[LAK on r²SCAN geometries] a-In–Ga–Zn–O with cation ratio In:Ga:Zn = 2:1:3, O atom (bonded to 2 Ga and 1 Zn; 3.83 Å from the defect) at interstitial H (charge -1; as a hydroxyl; nearest metals Zn at 2.5 Å, Zn at 2.6 Å, Zn at 2.6 Å, Ga at 2.7 Å and In at 2.7 Å) (remark: such values missed their lab check; a learned potential made the glass; it may ionize in a larger cell; metals trap two of the electrons, and in HSE06 such forms are almost never as stable as charge +1): ¹⁷O quadrupole coupling constant (C_Q) = 3.50 MHz